Within DFT-PBE, D019 Mg3Cd(0001) (d_slab = 12.7 Å) is found to have a ⟨d_NN⟩ of 3.128 Å, a slab thickness between the outermost nuclei of 10.46 Å and a shortest interatomic distance d_min of 3.119 Å.